Computed values

| Formula | Symmetry | Case | Theory | Remark | Result |
|---|---|---|---|---|---|
| potassium ruthenium sulfide KRu2S2 | I4/mmm | - | r²SCAN | - | enthalpy of formation -0.68 eV per atom |
| Ga2SiS2 | P-3m1 | - | r2SCAN+D4 | - | volumetric mass density 3.59 g/cm^3; energy above the convex hull of competing phases 21 meV/atom |
| molybdenum chromium silicide Mo3CrSi8 | P4/mmm | - | r²SCAN | - | shear modulus 191 GPa; elastic modulus 443 GPa |
| CuAu-ordered InAlAs2 | P-4m2 | - | the study of doping limits (r2SCAN, against HSE06's band edges) | - | n-type doping limit (E_CBM − EF) -0.48 eV; p-type doping limit relative to the valence band maximum -0.38 eV |
| gallium aluminum antimonide GaAlSb2 | P-4m2 | - | HSE06 with spin-orbit coupling where it matters, at 300 K | - | HSE06 density-of-states hole mass mdh 0.47 m₀ |
| NaCuSe | Pnma | - | r²SCAN | - | bulk modulus B 21 GPa |
| K2CuSbSe4 | I-4 | (101) surface | r²SCAN | - | surface energy per unit area 0.23 J m-2 |
| RbBa4Nb13O22 | I4mm | - | r²SCAN | - | magnetization M 0.00 μB per atom |
| MnFeCo2 intermetallic | Fm-3m | - | r²SCAN | - | maximum magnetic moment on an individual atom 3.15 Bohr magnetons; μ0M 2.31 T; unsigned degree of spin polarisation at EF 21 %; magnetic energy difference ΔE = E_other − EFM (lowest-energy other order) 244 meV per magnetic atom |
| rock-salt MgS | Fm-3m | N on S's site | r2SCAN, against HSE06's band edges | - | donor level below the CBM 3.04 eV; N acceptor level above the valence band maximum 0.76 eV; deepest defect level measured from the nearest band edge 0.76 eV |
| TlMg11Se4S8 | P1 | - | r2SCANh | - | calculated min. direct gap 1.04 eV; calculated SOC-corrected band gap 0.92 eV; volumetric mass density 2.96 g/cm^3; energy above the convex hull of competing phases 75 meV/atom |
| Pd6Ge2Bi | P-62m | (11-22) surface | r²SCAN | on the PdGe side of (11−22), with the saddle 0.22 eV below the gas | dissociative adsorption barrier of gas-phase H2 (r2SCAN) 0 eV |
| PbBiAlTiO6 | P4/m | - | GGA-PBEsol | - | shear modulus 35 GPa; elastic modulus 90 GPa |
| Sr4As2O | P4/nmm | - | HSE | - | calculated band gap 1.54 eV |
| ScZr8O9 | P-6 | - | r²SCAN | - | enthalpy of formation -2.95 eV per atom |
| tantalum nickel telluride TaNi2Te3 | P2_1/m | - | r2SCAN+rVV10 | - | enthalpy of formation -0.38 eV per atom |
| titanium molybdenum nitride TiMo7N12 | Cm | - | GGA-PBEsol | - | magnetization M 0.00 μB per atom |
| AlSi2B4O5N4(OH) | P-1 | - | HSEsol | - | enthalpy of formation -2.16 eV per atom |
| Pt2Ti4N3 | P-3m1 | - | r²SCAN | - | bulk modulus B 246 GPa |
| lanthanum platinum germanide La15Pt7Ge9 | P2_1/m | - | r²SCAN | - | enthalpy of formation -1.01 eV per atom |
| NiW4Mo3S14 | R3 | - | r2SCAN+rVV10 | - | calculated min. direct gap 0.96 eV |
| yttrium cadmium gallium germanide Y2CdGa3Ge | P-3m1 | (0001) face | r²SCAN | - | work function 3.79 eV |
| SrCaBN2F | Pnma | - | HSE | - | calculated min. direct gap 4.04 eV |
| ZnSbO3F | Pca2_1 | (010) face | r2SCAN+rVV10 | - | ionisation potential from a semi-local functional 8.66 eV; electron affinity (semilocal DFT) 7.62 eV |